First-principles data

r²SCAN+U gives MoSnScO$_6$ in P4$_2$nm, tetragonal a bulk modulus B of 213 GPa.

r²SCAN gives Ga$_2$Sr$_3$Ge$_3$ in Cmcm, orthorhombic a DOS(E$_F$) of 0.20 per eV per atom.

r²SCAN predicts that ZrPdGa in Pnma has a DOS(E$_F$) of 0.40 per eV per atom.

r²SCAN predicts that CuPtCa in Imma, orthorhombic has a 400–700 nm absorption cross section per volume of a sphere in water in the small-particle limit of 20 μm²/μm³ and a 700–1350 nm absorption cross section per volume of a sphere in water in the small-particle limit of 4.7 μm²/μm³.